{"compound": "C12H6HgI2N2O2", "space_group": "Cc", "method": "r2SCAN+rVV10", "average Bader charge of Hg [e]": 0.64, "average Bader charge of C [e]": 0.35, "average Bader charge of O [e]": -1.15, "average Bader charge of N [e]": -1.30, "average Bader charge of H [e]": 0.12, "average Bader charge of I [e]": -0.34}
{"compound": "Au2PdSn", "space_group": "I-4m2", "method": "r2SCAN", "average Bader charge of Au [e]": -0.35, "average Bader charge of Pd [e]": -0.15, "average Bader charge of Sn [e]": 0.86}
{"compound": "Li2PoO3", "space_group": "Cmme", "method": "r2SCAN+rVV10", "average Bader charge of Li [e]": 0.90, "average Bader charge of Po [e]": 2.25, "average Bader charge of O [e]": -1.35}
{"compound": "CsTl2BiF6", "space_group": "P21/c", "method": "r2SCAN", "average Bader charge of Cs [e]": 0.92, "average Bader charge of Tl [e]": 0.86, "average Bader charge of Bi [e]": 2.21, "average Bader charge of F [e]": -0.81}
{"compound": "K2HgSnS4", "space_group": "C2", "method": "r2SCAN+rVV10", "average Bader charge of K [e]": 0.83, "average Bader charge of Hg [e]": 0.58, "average Bader charge of Sn [e]": 1.56, "average Bader charge of S [e]": -0.95}
{"compound": "W2CoB2", "space_group": "Immm", "method": "r2SCAN", "average Bader charge of W [e]": 0.91, "average Bader charge of Co [e]": -0.26, "average Bader charge of B [e]": -0.78}
{"compound": "C11H15ClN2O3S", "space_group": "P-1", "method": "r2SCAN+rVV10", "average Bader charge of C [e]": 0.16, "average Bader charge of H [e]": 0.15, "average Bader charge of O [e]": -1.35, "average Bader charge of N [e]": -1.42, "average Bader charge of S [e]": 3.22, "average Bader charge of Cl [e]": -0.32}
{"compound": "Pd4PtSb2", "space_group": "P4/mmm", "method": "r2SCAN", "average Bader charge of Pd [e]": -0.19, "average Bader charge of Pt [e]": -0.55, "average Bader charge of Sb [e]": 0.65}